Calculated properties

Within HSE06 on r2SCAN+rVV10 geometries, La in place of Hf at the 180° domain wall on (010) in polar orthorhombic (Pca21) HfO2 (with the tetragonal pattern kept and the polar layers in register, at -2% biaxial strain across the polar axis, charge -1, defect at (0, 0, 0) of the non-polar parent's cell, one defect per 52 Å² of wall, wall moving with oxygen staying in its cation tetrahedron) (remark: not checked against measurements; the wall slides freely from some places; no true barrier, as the top lies below an end in this method; uncorrected for its images' field, which can attract the wall) is found to have a barrier for the wall to step through the defect (easier direction) of -0.022 eV and a barrier for the wall to step through the defect (harder direction) of 0.657 eV. Within HSE06 on r2SCAN+rVV10 geometries, Sc_Zn at the 180° (213̄0) domain wall in wurtzite ZnO (IDB* model, kink interval 2½ cells, step mechanism: kink motion, charge: +1, wall area per defect: 89 Å²) (remark: not checked against measurements; uncorrected for its images' field, which can attract the wall) is found to have a barrier for the wall to step through the defect (easier direction) of 0.214 eV, a barrier for the wall to step through the defect (harder direction) of 0.215 eV, a highest overall climb for the wall to pass the defect (easier direction) of 0.544 eV and a highest overall climb for the wall to pass the defect (harder direction) of 0.550 eV. a vacancy on the O sublattice at the 180° ferroelectric domain wall on (010) in polar orthorhombic (Pca2₁) HfO₂ (with the tetragonal pattern kept and the polar layers in register, at -1% biaxial strain across the polar axis, charge 0, defect at (0.25, 0.25, 0.25) of the non-polar parent's cell, 4-fold O site, one defect per 53 Å² of wall, wall moving with oxygen staying in its cation tetrahedron) was studied in r2SCAN on r2SCAN+rVV10 geometries (remark: not checked against measurements), where its barrier for the wall to step through the defect (easier direction) equals 0.186 eV, its barrier for the wall to step through the defect (harder direction) equals 0.286 eV, its highest overall climb for the wall to pass the defect (easier direction) equals 0.302 eV, its highest overall climb for the wall to pass the defect (harder direction) equals 0.302 eV and its barrier for the same area of wall without the defect equals 0.235 eV. an oxygen vacancy located in the (110) 180° domain wall of tetragonal PbTiO₃ (epitaxially strained to SrTiO₃ (a and b fixed), charge state q = +2, defect at fractional coordinates (0.5, 0.5, 0) of the non-polar parent cell, one defect per 91 Å² of wall) was studied in PBEsol on r2SCAN+rVV10 geometries (remark: not checked against measurements; uncorrected for its images' field, which can attract the wall), where its barrier for the wall to step through the defect (easier direction) equals 0.026 eV, its barrier for the wall to step through the defect (harder direction) equals 0.026 eV, its highest overall climb for the wall to pass the defect (easier direction) equals 0.576 eV and its highest overall climb for the wall to pass the defect (harder direction) equals 0.577 eV.